{"compound": "Ab Bc-stacked BN bilayer at 0° twist", "system": "at 1 GPa vertical pressure, sites listed from the bottom up, capitals for anions", "method": "DFT (LDA)", "remark": "not checked against measurements", "vertical distance between the nearest atomic planes of adjacent layers [Å]": 3.132, "electrostatic potential offset between vacuum plateaus (top minus bottom) [mV]": 188.3, "wavenumber of the rigid-layer shear mode [cm-1]": 42.8, "layer-breathing mode (LBM) frequency for rigid layers [cm-1]": 99.0, "avg. ESP at upper-layer atoms minus avg. ESP at lower-layer atoms [mV]": 183.1}
{"compound": "an antiparallel bilayer of SnSe2 in AbC AcB stacking", "system": "at -2% biaxial strain, sites lettered from the bottom, anions in capitals", "method": "r2SCAN+rVV10", "remark": "not checked against measurements", "vertical distance between the nearest atomic planes of adjacent layers [Å]": 3.161, "electrostatic potential offset between vacuum plateaus (top minus bottom) [mV]": 11.3, "wavenumber of the rigid-layer shear mode [cm-1]": 15.1, "layer-breathing mode (LBM) frequency for rigid layers [cm-1]": 25.9, "avg. ESP at upper-layer atoms minus avg. ESP at lower-layer atoms [mV]": 14.0, "transferred electron density Δn (bottom layer → top layer) [×10¹² cm⁻²]": -0.26}
{"compound": "monolayer ZrSe₂ on monolayer GaSe in antiparallel AbbA BaC stacking", "system": "anion positions in capital letters, lowest plane first, strained to remove the lattice mismatch", "method": "rev-vdW-DF2", "remark": "not checked against measurements; sensitive to the choice of valence shells", "vertical distance between the nearest atomic planes of adjacent layers [Å]": 3.197}
{"compound": "bilayer HfS₂ stacked AbC AcB with one layer rotated in plane by 180°", "system": "at 1 GPa vertical pressure, sites listed from the bottom up, capitals for anions", "method": "rev-vdW-DF2", "remark": "not checked against measurements; sensitive to the choice of valence shells", "vertical distance between the nearest atomic planes of adjacent layers [Å]": 2.890}
{"compound": "bilayer PtSe₂ stacked AbC AcB with one layer rotated in plane by 180°", "system": "anion sites in capitals, lowest plane first, at a biaxial strain of -2%", "method": "rev-vdW-DF2", "remark": "not checked against measurements; sensitive to the choice of valence shells", "vertical distance between the nearest atomic planes of adjacent layers [Å]": 2.884}
{"compound": "bilayer of α-In2Se3-type In2S3 (fourfold side down) on α-In2Se3-type In2S3 (fourfold side up) in AcBbA BaAcB stacking", "system": "stacking order: bottom → top, anions: uppercase", "method": "optB86b-vdW", "remark": "not checked against measurements; a layer's own planes slip at some shifts, so it may keep its form only by symmetry; sensitive to the choice of valence shells", "vertical distance between the nearest atomic planes of adjacent layers [Å]": 3.000}
{"compound": "a bilayer of H-MoSTe (S-Mo-Te from the bottom) on MoSe2 in AbA BaB stacking", "system": "sites lettered from the bottom, anions in capitals, strained to a common lattice", "method": "rev-vdW-DF2", "remark": "not checked against measurements; sensitive to the choice of valence shells", "vertical distance between the nearest atomic planes of adjacent layers [Å]": 3.080}
{"compound": "van der Waals stack of two identically oriented H-MoTe₂ monolayers arranged as AbA BcB", "system": "at 2 GPa vertical pressure, sites listed from the bottom up, capitals for anions", "method": "optB86b-vdW", "remark": "not checked against measurements; sensitive to the choice of valence shells", "vertical distance between the nearest atomic planes of adjacent layers [Å]": 3.199}
{"compound": "bilayer SnS₂ stacked AbC AcB with one layer rotated in plane by 180°", "system": "anion sites in capitals, lowest plane first, at a biaxial strain of -2%", "method": "optB86b-vdW", "remark": "not checked against measurements; sensitive to the choice of valence shells", "vertical distance between the nearest atomic planes of adjacent layers [Å]": 2.994}
{"compound": "a bilayer of α-In2Se3 (fourfold side up) on α-In2Se3 (fourfold side down) in AbBcA BaCcB stacking", "system": "at +1% biaxial strain, sites lettered from the bottom, anions in capitals", "method": "DFT (LDA)", "remark": "not checked against measurements", "vertical distance between the nearest atomic planes of adjacent layers [Å]": 2.757, "electrostatic potential offset between vacuum plateaus (top minus bottom) [mV]": 42.8, "wavenumber of the rigid-layer shear mode [cm-1]": 14.3, "layer-breathing mode (LBM) frequency for rigid layers [cm-1]": 24.1, "avg. ESP at upper-layer atoms minus avg. ESP at lower-layer atoms [mV]": 43.6}
{"compound": "bilayer HfSe₂ stacked AbC AcB with one layer rotated in plane by 180°", "system": "at 2 GPa vertical pressure, sites listed from the bottom up, capitals for anions", "method": "DFT (LDA)", "remark": "not checked against measurements", "vertical distance between the nearest atomic planes of adjacent layers [Å]": 2.781, "electrostatic potential offset between vacuum plateaus (top minus bottom) [mV]": 129.5, "wavenumber of the rigid-layer shear mode [cm-1]": 16.2, "layer-breathing mode (LBM) frequency for rigid layers [cm-1]": 40.0, "avg. ESP at upper-layer atoms minus avg. ESP at lower-layer atoms [mV]": 104.2}
{"compound": "bilayer PtS₂ stacked AbC AcB with one layer rotated in plane by 180°", "system": "anion sites in capitals, lowest plane first, at a biaxial strain of -4%", "method": "r2SCAN+rVV10", "remark": "not checked against measurements", "vertical distance between the nearest atomic planes of adjacent layers [Å]": 3.054, "electrostatic potential offset between vacuum plateaus (top minus bottom) [mV]": 77.6, "wavenumber of the rigid-layer shear mode [cm-1]": 16.9, "layer-breathing mode (LBM) frequency for rigid layers [cm-1]": 27.0, "avg. ESP at upper-layer atoms minus avg. ESP at lower-layer atoms [mV]": 71.7, "transferred electron density Δn (bottom layer → top layer) [×10¹² cm⁻²]": -2.35}
{"compound": "3R-stacked bilayer MoS₂ (AbA BcB)", "system": "anion sites in capitals, lowest plane first, at a biaxial strain of -2%", "method": "r2SCAN+rVV10", "remark": "not checked against measurements", "vertical distance between the nearest atomic planes of adjacent layers [Å]": 3.138, "electrostatic potential offset between vacuum plateaus (top minus bottom) [mV]": -48.2, "wavenumber of the rigid-layer shear mode [cm-1]": 20.6, "layer-breathing mode (LBM) frequency for rigid layers [cm-1]": 35.7, "energy splitting of the two highest occupied bands at K [meV]": 52, "avg. ESP at upper-layer atoms minus avg. ESP at lower-layer atoms [mV]": -46.7}
{"compound": "a parallel bilayer of PtSe2 on SnS2 in AbC AbC stacking", "system": "sites lettered from the bottom, anions in capitals, strained to a common lattice", "method": "rev-vdW-DF2", "remark": "not checked against measurements; sensitive to the choice of valence shells", "vertical distance between the nearest atomic planes of adjacent layers [Å]": 2.798}
{"compound": "a parallel bilayer of PtSe2 on GaSe in AbbA BcA stacking", "system": "sites lettered from the bottom, anions in capitals, strained to a common lattice", "method": "DFT (LDA)", "remark": "not checked against measurements", "vertical distance between the nearest atomic planes of adjacent layers [Å]": 2.891, "electrostatic potential offset between vacuum plateaus (top minus bottom) [mV]": -290.4, "wavenumber of the rigid-layer shear mode [cm-1]": 17.0, "layer-breathing mode (LBM) frequency for rigid layers [cm-1]": 25.8}
{"compound": "parallel-stacked SnSe₂ (top)/GaSe (bottom) bilayer in the AbbA BcA configuration", "system": "anion positions in capital letters, lowest plane first, strained to remove the lattice mismatch", "method": "r2SCAN+rVV10", "remark": "not checked against measurements", "vertical distance between the nearest atomic planes of adjacent layers [Å]": 3.244, "electrostatic potential offset between vacuum plateaus (top minus bottom) [mV]": -61.8, "wavenumber of the rigid-layer shear mode [cm-1]": 13.6, "layer-breathing mode (LBM) frequency for rigid layers [cm-1]": 25.6, "transferred electron density Δn (bottom layer → top layer) [×10¹² cm⁻²]": 2.08}
{"compound": "vertical heterojunction of single-layer WS₂ over single-layer MoS₂ in parallel AbA BcB stacking", "system": "anion positions in capital letters, lowest plane first, strained to remove the lattice mismatch", "method": "optB86b-vdW", "remark": "not checked against measurements; sensitive to the choice of valence shells", "vertical distance between the nearest atomic planes of adjacent layers [Å]": 3.057}
{"compound": "an antiparallel bilayer of H-WTe2 on H-MoTe2 in AbA BaB stacking", "system": "sites lettered from the bottom, anions in capitals, strained to a common lattice", "method": "r2SCAN+rVV10", "remark": "not checked against measurements", "vertical distance between the nearest atomic planes of adjacent layers [Å]": 3.533, "electrostatic potential offset between vacuum plateaus (top minus bottom) [mV]": 36.6, "wavenumber of the rigid-layer shear mode [cm-1]": 15.6, "layer-breathing mode (LBM) frequency for rigid layers [cm-1]": 23.6, "transferred electron density Δn (bottom layer → top layer) [×10¹² cm⁻²]": -1.04}
{"compound": "bilayer van der Waals heterostructure of PtS₂ on HfS₂ in the antiparallel AbC AcB configuration", "system": "anion positions in capital letters, lowest plane first, strained to remove the lattice mismatch", "method": "optB86b-vdW", "remark": "not checked against measurements; sensitive to the choice of valence shells", "vertical distance between the nearest atomic planes of adjacent layers [Å]": 2.952}
{"compound": "parallel bilayer of WSi2N4 on MoSi2N4 in AbBcBbA BcCaCcB stacking", "system": "anion positions in capital letters, lowest plane first, strained to remove the lattice mismatch", "method": "rev-vdW-DF2", "remark": "not checked against measurements; sensitive to the choice of valence shells", "vertical distance between the nearest atomic planes of adjacent layers [Å]": 2.997}
{"compound": "bilayer of WSSe (S-W-Se from the bottom) on MoSSe (S-Mo-Se from the bottom) in AbA BcB stacking", "system": "anion positions in capital letters, lowest plane first, strained to remove the lattice mismatch", "method": "DFT (LDA)", "remark": "not checked against measurements", "vertical distance between the nearest atomic planes of adjacent layers [Å]": 2.963, "electrostatic potential offset between vacuum plateaus (top minus bottom) [mV]": 1273.8, "wavenumber of the rigid-layer shear mode [cm-1]": 21.3, "layer-breathing mode (LBM) frequency for rigid layers [cm-1]": 30.8}
{"compound": "an antiparallel bilayer of HfS2 on ZrS2 in AbC AcB stacking", "system": "sites lettered from the bottom, anions in capitals, strained to a common lattice", "method": "r2SCAN+rVV10", "remark": "not checked against measurements", "vertical distance between the nearest atomic planes of adjacent layers [Å]": 3.074, "electrostatic potential offset between vacuum plateaus (top minus bottom) [mV]": 48.4, "wavenumber of the rigid-layer shear mode [cm-1]": 15.3, "layer-breathing mode (LBM) frequency for rigid layers [cm-1]": 34.9, "transferred electron density Δn (bottom layer → top layer) [×10¹² cm⁻²]": -1.25}
{"compound": "antiparallel bilayer of WSe2 in AbA CbC stacking", "system": "stacking order: bottom → top, anions: uppercase", "method": "r2SCAN+rVV10", "vertical distance between the nearest atomic planes of adjacent layers [Å]": 3.381, "wavenumber of the rigid-layer shear mode [cm-1]": 9.7, "layer-breathing mode (LBM) frequency for rigid layers [cm-1]": 22.7}
{"compound": "bilayer van der Waals heterostructure of PtSe₂ on ZrS₂ in the antiparallel AbC AcB configuration", "system": "anion positions in capital letters, lowest plane first, strained to remove the lattice mismatch", "method": "DFT (LDA)", "remark": "not checked against measurements", "vertical distance between the nearest atomic planes of adjacent layers [Å]": 2.847, "electrostatic potential offset between vacuum plateaus (top minus bottom) [mV]": 37.6, "wavenumber of the rigid-layer shear mode [cm-1]": 17.4, "layer-breathing mode (LBM) frequency for rigid layers [cm-1]": 37.5}